Computed values

VCu4 (#12)
functional: HISS
remark: not the ground state
density of states within about 0.4 eV of the Fermi energy: 0.229 states/eV per atom
maximum site-projected spin moment: 2.512 μB

Mo2IrCu (#69)
functional: vdW-DF-C09
density of states within about 0.4 eV of the Fermi energy: 0.977 states/eV per atom

Ga (#2)
functional: DFT-LDA
density of states within about 0.4 eV of the Fermi energy: 0.357 states/eV per atom

SrAg2 (#12)
functional: DFT-LDA
density of states within about 0.4 eV of the Fermi energy: 0.373 states/eV per atom

Y4Hf3ZrSb4 (#12)
functional: HSE06 hybrid DFT
density of states within about 0.4 eV of the Fermi energy: 0.750 states/eV per atom
excess enthalpy over a mechanical mixture of I4/mmm YZrSb and I4/mmm YHfSb: -2.081 meV/atom

Gd3ZrO (#115), uniaxially strained by -4.5% along [001]
functional: r²SCAN+SOC
density of states within about 0.4 eV of the Fermi energy: 0.869 states/eV per atom
maximum site-projected spin moment: 6.937 μB
largest absolute orbital contribution to an atom's magnetic moment: 0.014 μB

Sn2SbAs5 (#42)
functional: HSE06 hybrid DFT
density of states within about 0.4 eV of the Fermi energy: 0.322 states/eV per atom
ω_max(Γ) of the simulation cell: 225.8 cm^-1

CsCl-type LiPd (Pm-3m)
functional: DFT (PBEsol)
density of states within about 0.4 eV of the Fermi energy: 0.352 states/eV per atom
G_Hill: 35.06 GPa
modulus of elasticity (Hill average): 92.62 GPa
single-crystal elastic constant C11: 112.8 GPa
single-crystal elastic constant C12: 72.96 GPa
single-crystal elastic constant C44: 51.15 GPa

Fe2PdPt (#119)
functional: r2SCAN meta-GGA
density of states within about 0.4 eV of the Fermi energy: 0.734 states/eV per atom
degree of spin polarisation around EF: -66.25 %
ω_max(Γ) of the simulation cell: 228.5 cm^-1
maximum site-projected spin moment: 3.284 μB
excess enthalpy over a mechanical mixture of I41/amd FePt and I41/amd FePd: -15.43 meV/atom

Ni4InSn7 (#215)
functional: SCAN
remark: doubtful
density of states within about 0.4 eV of the Fermi energy: 0.386 states/eV per atom
excess enthalpy over a mechanical mixture of Fm-3m NiSn2 and Fm-3m NiIn2: -18.82 meV/atom

TaWNb8 (#2)
functional: DFT (PBEsol)
density of states within about 0.4 eV of the Fermi energy: 1.250 states/eV per atom
G_Hill: 41.86 GPa
modulus of elasticity (Hill average): 117.2 GPa
ω_max(Γ) of the simulation cell: 214.5 cm^-1
excess enthalpy over a mechanical mixture of C2/m WNb4 and C2/m TaNb4: -4.854 meV/atom
isotropic Poisson ratio (VRH): 0.400

TiNi4 (#87)
functional: optPBE-vdW
density of states within about 0.4 eV of the Fermi energy: 1.287 states/eV per atom

Mo3AsP2 (#155)
functional: HSE06 hybrid DFT
density of states within about 0.4 eV of the Fermi energy: 0.325 states/eV per atom

Ta4Rh3Au5 (#8)
functional: r²SCAN+D3(BJ)-ATM
density of states within about 0.4 eV of the Fermi energy: 0.636 states/eV per atom
excess enthalpy over a mechanical mixture of Cmcm TaRh2 and Cmcm TaAu2: 21.84 meV/atom

Cd5Sn3Se8 (R-3m)
functional: optPBE-vdW
density of states within about 0.4 eV of the Fermi energy: 0.159 states/eV per atom

Zr6Ga2FeN3 (#12)
functional: HSE06 hybrid DFT
density of states within about 0.4 eV of the Fermi energy: 0.309 states/eV per atom
degree of spin polarisation around EF: 10.87 %
maximum site-projected spin moment: 3.013 μB